Calculated properties

Formula, Symmetry, Case, Functional, Remark, Result
4H-silicon carbide, #186, "magnesium–phosphorus defect pair (Mg_Si–P_Si), 4H polytype, charge 0, spin 1/2, on the quasi-cubic site of Si and the quasi-cubic site of Si, about C1 symmetry, nucleus: C with 4 Si at 1.88 to 1.90 Å, 2.87 Å from the atom with the most spin", HSE06, -, ¹³C isotropic hyperfine parameter a_iso 15.9 MHz; axial component b of the carbon-13 hyperfine tensor (A∥ = a + 2b) 6.36 MHz; local spin population from Voronoi analysis 0.057 electrons; s-projected spin magnetization within the atom's PAW sphere 0.003 electrons; spin-up minus spin-down p occupation in the atom's PAW sphere 0.034 electrons
cubic diamond (carbon), -, "substitutional hafnium (Hf_C), charge -1, spin 1/2, about D2d symmetry, nucleus: C with 4 C at 1.49 to 1.57 Å, 2.6 Å from the atom with the most spin, mean of 8 alike", r²SCAN on HSE06 geometries, in a test radical the isotropic part was over 25% off the all-electron value, ¹³C isotropic hyperfine parameter a_iso 60.3 MHz; axial component b of the carbon-13 hyperfine tensor (A∥ = a + 2b) 0.70 MHz